Calculated properties

rev-vdW-DF2 predicts that an ordered monolayer of the phosphonic acid C12H11O3P (R-PO(OH)2 → RPO3H* + ½ H2, R = biphenyl-4-yl) on bare Ru(0001) substrate (3.17 molecules/nm², 1 per cell) (remark: this kind of calculation missed its lab check; such tilts were far too large) has an inclination of the molecular tails to the surface normal of 41 °. B2GP-PLYP-D3(BJ)//ωB97X-D3(BJ) gives I atom loss from gaseous SiF$_{2}$I to form SiF$_{2}$ (remark: not checked against measurements) a BDE at 0 K of 1.20 eV. transition-state theory on PBE0-D3(BJ) gives the gas-phase reaction InH2(NHMe) → InH + MeNH2 (remark: not checked against measurements) a decadic logarithm of k∞ in s⁻¹ at a temperature of 200 °C of -7.8, a decadic logarithm of k∞ in s⁻¹ at a temperature of 300 °C of -4.1 and a decadic logarithm of k∞ in s⁻¹ at a temperature of 400 °C of -1.5. r2SCAN + Boltzmann transport with a constant mean free path gives hcp Mg (r2SCAN-relaxed structure) (remark: this method missed its lab check; the bands' parts of the mean Hall coefficient nearly cancel, so unequal scattering could change even its sign) a n$_{H}$(295 K) from the magnitude of the mean Hall coefficient of 78.6 ×10²² cm⁻³ and a Hall mobility per nanometre of carrier mean free path (T = 295 K) of 0.0759 cm²/Vs.